Calculated properties

We ran DFT-r2SCAN on Mn substituting for Si at the (131) twin boundary in C54 TiSi2 (solute density 2.74 per nm², axis labels chosen so that a < b < c) and found that its shortest Mn-Si distance is 2.53 Å, its shortest Mn-Ti distance is 2.78 Å, its Bader charge of the Mn solute is 0.36 e, its expansion normal to the boundary, relative to the clean one is 0.09 Å and its magnetic moment of the Mn solute is 3.28 μB.